{"compound": "Ti2InC", "space_group": "R3m", "method": "N12", "remark": "doubtful: it includes the strain energy of another functional's geometry", "E_form [eV/atom]": -0.68}
{"compound": "barium metatantalate", "space_group": "C2/m", "method": "DFT (PBEsol)", "E_form [eV/atom]": -3.04}
{"compound": "ScGe2BiS5", "space_group": "R3m", "method": "DFT-LDA", "E_form [eV/atom]": -0.85}
{"compound": "RbICl6", "space_group": "R-3m", "method": "DFT-LDA", "remark": "doubtful: it includes the strain energy of another functional's geometry", "E_form [eV/atom]": -0.88}